Calculated properties

Compound	Case	Method	Remark	Result
a-InGaZnO (In:Ga:Zn = 1:1:4)	O atom (bonded to 4 Zn; 3.56 Å from the defect) at an O vacancy holding one H (charge +1; as H on metal; the missing O was bonded to 4 Zn; nearest metals Zn at 2.1 Å, Zn at 2.3 Å, Zn at 2.4 Å, Zn at 2.6 Å and Zn at 3.3 Å)	r²SCAN	not checked against measurements; a learned potential made the glass; includes a lasting rearrangement of the glass; without the cell's charged background, about 0.2 eV higher per unit of positive charge; with the core hole its sign may differ	initial-state ΔBE(O 1s) vs. the O mean in the defect-free film 0.50 eV; O 1s binding energy shift in the initial-state approximation, relative to the same atom without the defect 0.59 eV
amorphous indium-zinc oxide (1:1 In:Zn)	O atom (bonded to 4 In; 2.65 Å from the defect) at interstitial H (charge -1; as a hydroxyl; nearest metals Zn at 2.0 Å, In at 2.4 Å, In at 2.7 Å, In at 2.7 Å and In at 3.0 Å)	r²SCAN	not checked against measurements; a learned potential made the glass; metals trap two of the electrons, and in HSE06 such forms are almost never as stable as charge +1; without the cell's charged background, about 0.2 eV higher per unit of positive charge; with the core hole its sign may differ	initial-state ΔBE(O 1s) vs. the O mean in the defect-free film 0.04 eV; O 1s binding energy shift in the initial-state approximation, relative to the same atom without the defect 0.29 eV
amorphous gallium-zinc oxide (1:1 Ga:Zn)	O atom (bonded to 1 Ga and 2 Zn; 3.77 Å from the defect) at an O vacancy (charge 0; the missing O was bonded to 1 Ga and 3 Zn; nearest metals Ga at 1.6 Å, Zn at 1.8 Å, Zn at 2.5 Å, Zn at 2.7 Å and Ga at 3.6 Å)	r²SCAN	not checked against measurements; a learned potential made the glass; with the core hole its sign may differ	initial-state ΔBE(O 1s) vs. the O mean in the defect-free film -0.33 eV; O 1s binding energy shift in the initial-state approximation, relative to the same atom without the defect 0.19 eV
amorphous gallium-zinc oxide (2:1 Ga:Zn)	O atom (bonded to 2 Ga and 2 Zn; 3.00 Å from the defect) at an O vacancy (charge 0; the missing O was bonded to 2 Ga and 1 Zn; nearest metals Ga at 1.5 Å, Ga at 1.7 Å, Zn at 2.2 Å, Ga at 3.2 Å and Ga at 3.3 Å)	r²SCAN	not checked against measurements; a learned potential made the glass; with the core hole its sign may differ	initial-state ΔBE(O 1s) vs. the O mean in the defect-free film -0.12 eV; O 1s binding energy shift in the initial-state approximation, relative to the same atom without the defect -0.18 eV
a-InGaZnO<sub>4</sub> cooled at a rate of 3 × 10¹² K/s	O atom (bonded to 1 In, 1 Ga and 1 Zn; to 2 In, 1 Ga and 1 Zn without the defect; 1.60 Å from the defect) at interstitial H (charge -1; as a hydroxyl; nearest metals Ga at 2.3 Å, Zn at 2.5 Å, Zn at 2.6 Å, In at 3.0 Å and Zn at 3.1 Å)	r²SCAN	not checked against measurements; a learned potential made the glass; it may ionize in a larger cell; metals trap two of the electrons, and in HSE06 such forms are almost never as stable as charge +1; without the cell's charged background, about 0.2 eV higher per unit of positive charge; with the core hole its sign may differ	initial-state ΔBE(O 1s) vs. the O mean in the defect-free film -0.36 eV; O 1s binding energy shift in the initial-state approximation, relative to the same atom without the defect -0.67 eV
amorphous Ga<sub>2</sub>O<sub>3</sub>	O atom (bonded to 4 Ga; to 3 Ga without the defect; 3.70 Å from the defect) at an O vacancy holding two H (charge +2; as one H on metal and a hydroxyl; the missing O was bonded to 3 Ga; nearest metals Ga at 1.8 Å, Ga at 1.9 Å, Ga at 2.2 Å, Ga at 2.8 Å and Ga at 2.9 Å)	r²SCAN	not checked against measurements; a learned potential made the glass; without the cell's charged background, about 0.2 eV higher per unit of positive charge; with the core hole its sign may differ	initial-state ΔBE(O 1s) vs. the O mean in the defect-free film 0.27 eV; O 1s binding energy shift in the initial-state approximation, relative to the same atom without the defect 0.45 eV
amorphous In-Ga-Zn oxide (In:Ga:Zn = 3:1:2)	O atom (bonded to 1 In, 1 Ga and 1 Zn; 3.69 Å from the defect) at an O vacancy (charge +2; the missing O was bonded to 1 In, 2 Ga and 1 Zn; nearest metals Zn at 2.0 Å, In at 2.1 Å, Ga at 2.2 Å, Ga at 2.3 Å and In at 3.7 Å)	r²SCAN	not checked against measurements; a learned potential made the glass; includes a lasting rearrangement of the glass; without the cell's charged background, about 0.2 eV higher per unit of positive charge; with the core hole its sign may differ	initial-state ΔBE(O 1s) vs. the O mean in the defect-free film -0.14 eV; O 1s binding energy shift in the initial-state approximation, relative to the same atom without the defect 0.09 eV
a-InGaZnO (In:Ga:Zn = 1:2:1)	O atom (bonded to 1 In and 2 Ga; 3.09 Å from the defect) at an O vacancy (charge 0; the missing O was bonded to 2 Ga and 1 Zn; nearest metals Ga at 1.5 Å, Ga at 1.6 Å, Zn at 2.1 Å, Zn at 3.4 Å and Ga at 3.5 Å)	r²SCAN	not checked against measurements; a learned potential made the glass; with the core hole its sign may differ	initial-state ΔBE(O 1s) vs. the O mean in the defect-free film -0.12 eV; O 1s binding energy shift in the initial-state approximation, relative to the same atom without the defect -0.09 eV
a-InGaZnO (In:Ga:Zn = 2:2:1)	O atom (bonded to 3 Ga; 3.49 Å from the defect) at interstitial H (charge -1; as H on metal; nearest metals In at 1.8 Å, In at 2.0 Å, Ga at 2.8 Å, In at 3.1 Å and Zn at 3.2 Å)	r²SCAN	not checked against measurements; a learned potential made the glass; usually not the lowest form at this charge; without the cell's charged background, about 0.2 eV higher per unit of positive charge; with the core hole its sign may differ	initial-state ΔBE(O 1s) vs. the O mean in the defect-free film 0.31 eV; O 1s binding energy shift in the initial-state approximation, relative to the same atom without the defect -0.02 eV
a-InGaZnO (In:Ga:Zn = 1:3:2)	O atom (bonded to 1 In and 2 Ga; 3.38 Å from the defect) at interstitial H (charge +1; as a hydroxyl; nearest metals Zn at 2.4 Å, In at 2.5 Å, In at 2.8 Å, Ga at 2.9 Å and Zn at 2.9 Å)	r²SCAN	not checked against measurements; a learned potential made the glass; without the cell's charged background, about 0.2 eV higher per unit of positive charge; with the core hole its sign may differ	initial-state ΔBE(O 1s) vs. the O mean in the defect-free film 0.01 eV; O 1s binding energy shift in the initial-state approximation, relative to the same atom without the defect 0.01 eV
amorphous gallium-zinc oxide (5:1 Ga:Zn)	O atom (bonded to 2 Ga and 1 Zn; 3.87 Å from the defect) at an O vacancy (charge 0; the missing O was bonded to 3 Ga; nearest metals Ga at 1.6 Å, Ga at 1.6 Å, Ga at 2.3 Å, Ga at 3.3 Å and Ga at 3.7 Å)	r²SCAN	not checked against measurements; a learned potential made the glass; with the core hole its sign may differ	initial-state ΔBE(O 1s) vs. the O mean in the defect-free film -0.14 eV; O 1s binding energy shift in the initial-state approximation, relative to the same atom without the defect 0.14 eV
amorphous In-Zn oxide (In:Zn = 2:1)	O atom (bonded to 2 In and 1 Zn; 3.58 Å from the defect) at an O vacancy holding one H (charge +1; as H on metal; the missing O was bonded to 3 In; nearest metals In at 1.8 Å, In at 2.1 Å, In at 3.5 Å, In at 3.6 Å and In at 3.6 Å)	r²SCAN	not checked against measurements; a learned potential made the glass; includes a lasting rearrangement of the glass; without the cell's charged background, about 0.2 eV higher per unit of positive charge; with the core hole its sign may differ	initial-state ΔBE(O 1s) vs. the O mean in the defect-free film -0.28 eV; O 1s binding energy shift in the initial-state approximation, relative to the same atom without the defect -0.18 eV
amorphous indium-gallium oxide (3:1 In:Ga)	O atom (neighbours Ga at 1.81 Å (which has 4 O), Ga at 1.99 Å (5 O), In at 2.10 Å (6 O)), melt-quench model no. 2, without defects	r²SCAN	not checked against measurements; a learned potential made the glass	initial-state ΔBE(O 1s) vs. the O mean in the defect-free film 0.01 eV
a-InGaZnO (In:Ga:Zn = 1:1:2)	O atom (bonded to 3 Zn; to 4 Zn without the defect; 2.08 Å from the defect) at an O vacancy (charge +2; the missing O was bonded to 1 In and 3 Zn; nearest metals Zn at 2.0 Å, Zn at 2.0 Å, Zn at 2.3 Å, In at 2.4 Å and In at 3.3 Å)	r²SCAN	not checked against measurements; a learned potential made the glass; includes a lasting rearrangement of the glass; without the cell's charged background, about 0.2 eV higher per unit of positive charge; with the core hole its sign may differ	initial-state ΔBE(O 1s) vs. the O mean in the defect-free film -0.29 eV; O 1s binding energy shift in the initial-state approximation, relative to the same atom without the defect -0.29 eV
amorphous In-Ga-Zn oxide (In:Ga:Zn = 2:1:1)	O atom (bonded to 1 In and 3 Zn; to 1 In and 4 Zn without the defect; 3.73 Å from the defect) at an O vacancy (charge +2; the missing O was bonded to 2 In and 1 Ga; nearest metals In at 2.2 Å, Ga at 2.7 Å, Zn at 2.7 Å, In at 2.7 Å and Zn at 3.0 Å)	r²SCAN	not checked against measurements; a learned potential made the glass; without the cell's charged background, about 0.2 eV higher per unit of positive charge; with the core hole its sign may differ	initial-state ΔBE(O 1s) vs. the O mean in the defect-free film -0.30 eV; O 1s binding energy shift in the initial-state approximation, relative to the same atom without the defect -0.19 eV
amorphous indium-zinc oxide (1:3 In:Zn)	O atom (bonded to 4 Zn; 3.06 Å from the defect) at an O vacancy holding one H (charge +1; as H on metal; the missing O was bonded to 4 Zn; nearest metals Zn at 1.7 Å, Zn at 2.0 Å, Zn at 2.4 Å, Zn at 2.6 Å and Zn at 3.4 Å)	r²SCAN	not checked against measurements; a learned potential made the glass; includes a lasting rearrangement of the glass; without the cell's charged background, about 0.2 eV higher per unit of positive charge; with the core hole its sign may differ	initial-state ΔBE(O 1s) vs. the O mean in the defect-free film 0.30 eV; O 1s binding energy shift in the initial-state approximation, relative to the same atom without the defect 0.41 eV